Computed values

low quartz (SiO<sub>2</sub>), (N<sub>O</sub> + N<sub>O</sub>) complex, charge -1, spin 1/2, about C1 symmetry, nucleus: O with 2 Si at 1.60 to 1.64 Å, 5.05 Å from the atom with the most spin by DD-PBE0 on HSE06 geometries (remark: HSE06, which gave the structure, may spread the hole too far) → ¹⁷O Fermi contact term -3.69 MHz, ¹⁷O anisotropic HFCC A<sub>aniso</sub> (A∥ = A<sub>iso</sub> + 2A_aniso) -0.75 MHz, quadrupolar coupling constant χ of oxygen-17 -5.39 MHz, N↑ − N↓ in the atom's Voronoi cell 0.004 electrons